DFT results

With HSE06-D3//r2SCAN+rVV10, we obtain for HCl adsorbed on fluorinated anatase TiO2(101), with 5.2 terminal F and 5.2 bridging F per nm² (coverage 0.86 per nm², intact) (remark: not checked against measurements) an E_slab+ads − E_slab − E_ads,free of -0.24 eV.